Relaxed structures from a DFT study of Zr at the (11-21)[1-100] symmetric tilt grain boundary in hcp Ru

They can include metastable forms and reference structures, such as a clean host or a free molecule. Learned potentials proposed many of the starting structures, and made any amorphous part.

A slab (Ru159Zr, net moment 0.8 μB), relaxed in r2SCAN with the first 28 atoms held:
160
Lattice="9.3673 0 0 -4.6836 8.9433 0 0 0 37.85" pbc="T T F"
Ru 1.324 0.808 16.659
Ru 6.008 0.808 16.659
Ru -1.018 5.279 16.659
Ru 3.666 5.279 16.659
Ru -0.171 2.824 17.26
Ru 4.512 2.824 17.26
Ru -2.513 7.295 17.26
Ru 2.17 7.295 17.26
Ru 3.639 0.375 17.881
Ru 8.323 0.375 17.881
Ru 1.298 4.847 17.881
Ru 5.981 4.847 17.881
Ru 2.342 2.521 18.608
Ru 7.025 2.521 18.608
Ru 0 6.993 18.608
Ru 4.683 6.993 18.608
Ru 1.017 0.392 19.326
Ru 5.701 0.392 19.326
Ru -1.324 4.863 19.326
Ru 3.359 4.863 19.326
Ru 0.151 2.844 19.934
Ru 4.834 2.844 19.934
Ru -2.191 7.316 19.934
Ru 2.492 7.316 19.934
Ru 3.34 0.829 20.549
Ru 8.024 0.829 20.549
Ru 0.998 5.301 20.549
Ru 5.682 5.301 20.549
Ru 1.371 4.048 6.491
Ru 6.055 4.048 6.492
Ru -0.97 8.52 6.491
Ru 3.713 8.52 6.491
Ru 2.156 1.632 7.057
Ru 6.84 1.631 7.057
Ru -0.186 6.103 7.057
Ru 4.498 6.103 7.057
Ru -0.954 3.68 7.615
Ru 3.73 3.68 7.615
Ru -3.296 8.152 7.615
Ru 1.388 8.152 7.615
Ru -0.177 1.22 8.223
Ru 4.507 1.22 8.223
Ru -2.519 5.691 8.223
Ru 2.165 5.691 8.223
Ru 1.351 3.26 8.921
Ru 6.035 3.26 8.921
Ru -0.991 7.732 8.921
Ru 3.693 7.732 8.921
Ru 2.139 0.818 9.547
Ru 6.823 0.818 9.547
Ru -0.203 5.289 9.547
Ru 4.481 5.289 9.547
Ru -0.976 2.84 10.2
Ru 3.707 2.84 10.2
Ru -3.318 7.312 10.2
Ru 1.365 7.311 10.2
Ru -0.197 0.406 10.841
Ru 4.487 0.406 10.841
Ru -2.539 4.878 10.841
Ru 2.145 4.878 10.841
Ru 1.364 2.434 11.499
Ru 6.047 2.434 11.499
Ru -0.978 6.906 11.499
Ru 3.706 6.906 11.499
Ru -0.194 4.467 12.131
Ru 4.49 4.467 12.131
Ru -2.536 8.939 12.131
Ru 2.148 8.939 12.13
Ru -0.981 2.031 12.766
Ru 3.703 2.031 12.766
Ru -3.322 6.503 12.767
Ru 1.361 6.503 12.766
Ru 2.146 4.063 13.412
Ru 6.83 4.063 13.412
Ru -0.196 8.534 13.412
Ru 4.488 8.534 13.412
Ru 1.364 1.619 14.065
Ru 6.048 1.619 14.065
Ru -0.978 6.091 14.065
Ru 3.706 6.091 14.066
Ru -0.199 3.651 14.716
Ru 4.484 3.651 14.716
Ru -2.541 8.122 14.716
Ru 2.143 8.122 14.716
Ru 3.701 1.198 15.354
Ru 8.385 1.198 15.355
Ru 1.359 5.67 15.354
Ru 6.043 5.67 15.354
Ru 2.177 3.227 15.995
Ru 6.861 3.226 15.995
Ru -0.165 7.698 15.995
Ru 4.519 7.699 15.995
Ru 2.489 3.248 21.212
Ru 7.174 3.248 21.212
Ru 0.148 7.72 21.212
Ru 4.83 7.718 21.209
Ru 5.646 1.221 21.849
Ru 3.303 5.694 21.85
Ru 0.96 1.222 21.852
Ru -1.381 5.693 21.851
Ru 0.177 3.672 22.488
Ru 4.861 3.67 22.485
Ru -2.165 8.145 22.488
Ru 2.521 8.145 22.489
Ru 3.299 1.641 23.141
Ru 7.982 1.641 23.144
Ru 0.958 6.111 23.141
Ru 5.64 6.113 23.141
Ru 2.518 4.082 23.791
Ru 7.2 4.08 23.789
Ru 0.175 8.551 23.787
Ru 4.86 8.557 23.795
Ru 0.96 2.053 24.433
Ru 5.639 2.053 24.432
Ru -1.384 6.524 24.434
Ru 3.3 6.523 24.438
Ru 2.516 0.021 25.075
Ru 7.195 0.019 25.073
Ru 0.171 4.49 25.074
Ru 4.855 4.492 25.074
Ru 3.299 2.454 25.721
Ru 7.983 2.454 25.717
Ru 0.958 6.929 25.712
Ru 5.645 6.927 25.714
Ru 4.864 0.423 26.347
Ru 0.177 0.42 26.35
Ru -2.163 4.89 26.355
Ru 2.516 4.898 26.354
Ru 0.954 2.872 27.012
Ru 5.636 2.869 27.006
Ru -1.382 7.329 27.012
Ru 3.297 7.343 27.009
Ru 0.177 5.312 27.65
Ru 4.857 5.3 27.647
Ru 2.519 0.834 27.666
Ru 7.201 0.83 27.654
Ru -1.379 3.268 28.308
Ru 3.294 3.285 28.303
Ru -3.736 7.749 28.295
Ru 0.955 7.742 28.306
Ru 0.155 1.245 28.912
Ru 4.824 1.237 28.918
Ru -2.181 5.727 28.916
Ru 2.509 5.729 28.929
Ru 0.97 3.662 29.634
Ru 5.64 3.695 29.613
Ru -1.349 8.133 29.621
Ru 3.329 8.164 29.649
Ru 2.591 1.675 30.226
Ru 7.179 1.678 30.199
Ru 0.209 6.118 30.247
Ru 4.883 6.12 30.234
Ru -1.39 4.124 30.773
Ru 3.295 4.105 30.796
Ru -3.668 8.51 30.781
Ru 0.965 8.558 30.803
Ru 4.876 2.047 31.359
Ru -2.143 6.509 31.371
Ru 2.53 6.515 31.37
Zr 0.027 1.889 31.57

A slab (Ru159Zr, net moment 0.2 μB), relaxed in r2SCAN with the first 28 atoms held:
160
Lattice="9.3673 0 0 -4.6836 8.9433 0 0 0 37.85" pbc="T T F"
Ru 1.324 0.808 16.659
Ru 6.008 0.808 16.659
Ru -1.018 5.279 16.659
Ru 3.666 5.279 16.659
Ru -0.171 2.824 17.26
Ru 4.512 2.824 17.26
Ru -2.513 7.295 17.26
Ru 2.17 7.295 17.26
Ru 3.639 0.375 17.881
Ru 8.323 0.375 17.881
Ru 1.298 4.847 17.881
Ru 5.981 4.847 17.881
Ru 2.342 2.521 18.608
Ru 7.025 2.521 18.608
Ru 0 6.993 18.608
Ru 4.683 6.993 18.608
Ru 1.017 0.392 19.326
Ru 5.701 0.392 19.326
Ru -1.324 4.863 19.326
Ru 3.359 4.863 19.326
Ru 0.151 2.844 19.934
Ru 4.834 2.844 19.934
Ru -2.191 7.316 19.934
Ru 2.492 7.316 19.934
Ru 3.34 0.829 20.549
Ru 8.024 0.829 20.549
Ru 0.998 5.301 20.549
Ru 5.682 5.301 20.549
Ru 6.06 4.231 6.423
Ru 1.377 4.042 6.48
Ru 3.616 8.368 6.476
Ru -0.959 8.519 6.49
Zr 6.773 1.733 6.75
Ru 2.159 1.619 7.035
Ru -0.194 6.119 7.054
Ru 4.477 6.098 7.068
Ru -0.918 3.718 7.637
Ru 3.755 3.688 7.606
Ru -3.293 8.143 7.617
Ru 1.415 8.118 7.57
Ru -0.187 1.19 8.227
Ru 4.461 1.2 8.247
Ru 2.166 5.672 8.234
Ru -2.502 5.682 8.272
Ru 1.343 3.246 8.915
Ru 6.046 3.259 8.891
Ru -0.995 7.72 8.932
Ru 3.703 7.733 8.947
Ru 2.132 0.802 9.536
Ru 6.84 0.808 9.543
Ru -0.192 5.301 9.564
Ru 4.486 5.285 9.556
Ru -0.974 2.831 10.177
Ru 3.708 2.844 10.193
Ru -3.321 7.306 10.206
Ru 1.363 7.315 10.212
Ru -0.193 0.416 10.835
Ru 4.482 0.408 10.832
Ru -2.533 4.876 10.846
Ru 2.145 4.874 10.841
Ru 1.367 2.436 11.497
Ru 6.045 2.435 11.483
Ru -0.977 6.904 11.501
Ru 3.706 6.908 11.502
Ru -0.193 4.463 12.129
Ru 4.492 4.465 12.13
Ru -2.538 8.94 12.136
Ru 2.143 8.942 12.127
Ru -0.979 2.031 12.765
Ru 3.705 2.03 12.762
Ru -3.323 6.503 12.773
Ru 1.361 6.501 12.768
Ru 2.147 4.062 13.413
Ru 6.83 4.059 13.413
Ru -0.196 8.535 13.415
Ru 4.49 8.536 13.414
Ru 1.364 1.62 14.067
Ru 6.047 1.62 14.064
Ru -0.977 6.088 14.066
Ru 3.705 6.089 14.065
Ru -0.199 3.65 14.715
Ru 4.486 3.651 14.715
Ru -2.541 8.12 14.717
Ru 2.142 8.124 14.71
Ru 3.701 1.198 15.353
Ru 8.384 1.2 15.351
Ru 1.36 5.671 15.354
Ru 6.042 5.669 15.355
Ru 2.178 3.225 15.996
Ru 6.861 3.225 15.994
Ru -0.165 7.698 15.993
Ru 4.519 7.699 15.994
Ru 2.49 3.248 21.213
Ru 7.173 3.248 21.212
Ru 0.148 7.72 21.213
Ru 4.832 7.719 21.213
Ru 0.962 1.221 21.85
Ru -1.38 5.693 21.85
Ru 5.645 1.222 21.85
Ru 3.304 5.693 21.85
Ru 0.177 3.672 22.487
Ru 4.861 3.672 22.487
Ru -2.165 8.143 22.487
Ru 2.519 8.144 22.487
Ru 3.298 1.64 23.141
Ru 7.982 1.64 23.141
Ru 0.957 6.112 23.141
Ru 5.64 6.111 23.141
Ru 2.517 4.081 23.789
Ru 7.201 4.081 23.789
Ru 0.176 8.553 23.789
Ru 4.859 8.552 23.789
Ru 0.957 2.053 24.435
Ru 5.641 2.053 24.435
Ru -1.384 6.524 24.435
Ru 3.299 6.524 24.435
Ru 2.515 0.02 25.076
Ru 7.198 0.02 25.076
Ru 0.173 4.492 25.076
Ru 4.857 4.492 25.076
Ru 3.3 2.456 25.716
Ru 7.984 2.456 25.716
Ru 0.958 6.927 25.716
Ru 5.642 6.927 25.716
Ru 0.177 0.423 26.352
Ru 4.86 0.423 26.352
Ru -2.165 4.895 26.352
Ru 2.518 4.895 26.352
Ru 0.956 2.869 27.009
Ru 5.64 2.869 27.009
Ru -1.386 7.34 27.009
Ru 3.298 7.34 27.009
Ru 2.519 0.831 27.65
Ru 7.203 0.831 27.65
Ru 0.178 5.302 27.65
Ru 4.861 5.302 27.65
Ru -1.39 3.28 28.303
Ru 3.294 3.28 28.303
Ru -3.732 7.751 28.303
Ru 0.952 7.751 28.303
Ru 0.163 1.25 28.927
Ru 4.846 1.25 28.927
Ru -2.179 5.722 28.927
Ru 2.504 5.722 28.927
Ru 0.976 3.681 29.625
Ru 5.66 3.681 29.625
Ru -1.366 8.153 29.625
Ru 3.318 8.153 29.625
Ru 2.541 1.669 30.234
Ru 7.225 1.669 30.234
Ru 0.2 6.141 30.234
Ru 4.883 6.141 30.234
Ru -1.375 4.093 30.792
Ru 3.308 4.093 30.792
Ru -3.717 8.565 30.792
Ru 0.966 8.565 30.792
Ru 0.183 2.039 31.358
Ru 4.867 2.039 31.358
Ru -2.159 6.511 31.358
Ru 2.525 6.511 31.358
